Calculated properties

formula, symmetry, system, method, remark, energy of substitution [eV]
CdPb3Se6Sn2, "P1, no. 1", "Bi substituting for Pb (site 1 of 3), 1 in 6", HSE06 hybrid DFT, doubtful: it includes the strain energy of another functional's geometry, 1.19